Simulation summary

1. ordered GeS$_{1.5}$Se$_{0.5}$, sheet: revTPSS (remark: doubtful) valence band maximum below the vacuum level 6.0 eV
2. HfSSe, sheet: DFT (LDA) valence band maximum below the vacuum level 5.8 eV
3. ordered MoS$_{0.5}$Se$_{1.5}$, sheet, +4% uniaxial strain along a shortest lattice vector: DFT (r2SCAN) (remark: doubtful) valence band maximum below the vacuum level 5.5 eV
4. WSSe, sheet, +3% biaxial strain in its plane: PBE0@PBE (remark: doubtful) valence band maximum below the vacuum level 5.6 eV